Calculated properties

The Ca$_{\mathrm{Al}}$-Ti$_{\mathrm{Al}}$ complex in wurtzite AlN (charge -1, spin 1/2, about Cs symmetry, nucleus: N with 3 Al at 1.86 to 1.87 Å and 1 Ti at 2.05 Å, 2.05 Å from the atom with the most spin) was studied in DD-PBE0 on HSE06 geometries, where its isotropic hyperfine parameter A$_{iso}$ of ¹⁴N equals -2.92 MHz, its dipolar hyperfine coupling T of ¹⁴N (A∥ = A$_{iso}$ + 2T) equals 1.28 MHz and its spin density integrated over the atom's Voronoi cell equals 0.029 electrons.